First-principles data

monoclinic ordered PbSn₂S₁.₅Se₁.₅ [P2/m, No. 10]; PBEsol; Voigt–Reuss–Hill shear modulus: 32.18 GPa; E_Hill: 81.36 GPa; Poisson's ratio from the Hill-averaged bulk and shear moduli: 0.264; polycrystalline longitudinal sound velocity: 3.902 km/s; transverse acoustic velocity v_T in polycrystalline form: 2.209 km/s; Debye temperature from elastic constants: 248.0 K
monoclinic ordered Mg₀.₂Hg₀.₈Te [Cm, No. 8], Sb_Te defect (site 5 of 5), 1 of 15 replaced; vdW-DF (remark: doubtful: it includes the strain energy of another functional's geometry); substitution energy: 1.18 eV